Simulation summary

formula	system	functional	remark	XPS chemical shift of Al 2p3/2 from the substrate component [eV]
pristine (0001) facet of α-phase Al2O3	surface Al atom (bonded to 5 O; 1.5 Å below the adsorbate-free surface's top heavy atom) beside reacted SiMe3(OMe) (split into C3H9OSi (on Al and O) and CH3 (on Al)), θ = 0.73 nm⁻²	HSE06 ΔSCF on r²SCAN+rVV10 geometries	its lab check passed, but had no case like this; other products may be lower	0.24